Computed values

Within DFT-LDA, Au substituting for Mg in MgCN2 (P63/mmc) (1 in 18) (remark: doubtful: it includes the strain energy of another functional's geometry) is found to have a substitutional energy of 6.34 eV. BaZnCdGa2 (C2) was studied in DFT (PBEsol), where its cell volume per atom equals 22.7 Å3/atom. Within DFT-LDA, an Au5Hf3(110) slab (#123) (9.9 Å thin film) is found to have a DOS near EF (about ±0.2 eV) of 0.548 states/eV per atom. Within rVV10+U, CoMgNa2F6 (#146) is found to have a net magnetic moment μ of 0.30 Bohr magnetons per atom. Sc3RhGa3Si2 (P-62m) was studied in PET-OMat-S (machine-learned potential), where its polycrystalline shear modulus in the Voigt-Reuss-Hill approximation equals 59.39 GPa, its polycrystalline Young's modulus (Hill) equals 149.5 GPa, its elastic modulus C11 equals 166.1 GPa, its elastic modulus C12 equals 61.63 GPa, its elastic modulus C13 equals 75.56 GPa and its elastic modulus C33 equals 172.8 GPa. An Au-on-Ru substitution (Au_Ru) in AlNiRuNb (#216) (site fraction 1/8) was studied in r2SCAN meta-GGA, where its lattice parameter a equals 6.104 Å, its average of the 8 shortest interatomic distances from the doping site equals 2.687 Å and its volumetric strain based on volume per atom equals 1.214 %. Within DFT (PBEsol), Cl substituting for S in Na2HSI (P21/m) (1 in 8) is found to have a computed energy of the lowest unoccupied state relative to the highest occupied state of 1.114 eV. Within WC, Nb4Se3S3 (Pm) is found to have a DOS near EF (about ±0.4 eV) of 0.491 states/eV per atom. Neutral antisite Pd on the In sublattice (Pd_In) in In2Pd9Y (#123) (cell size N_atoms = 24) was studied in r2SCAN meta-GGA, where its DOS near EF (about ±0.4 eV) equals 0.787 states/eV per atom. Within r2SCAN+SOC, neutral antisite Ti on the Ca sublattice (Ti_Ca) in Ir2TiCaGe (#119) (cell size N_atoms = 25) is found to have a DOS near EF (about ±0.4 eV) of 0.619 states/eV per atom. Within PET-OMAD-S (machine-learned potential), a neutral Sn vacancy defect (Vac_Sn) in SnAg4La (#216) (24-atom supercell, elemental reference states) is found to have an E_f of 1.07 eV. SrLi2AsH (#63) was studied in LDA (VWN), where its CBM effective mass equals 0.71 m_0.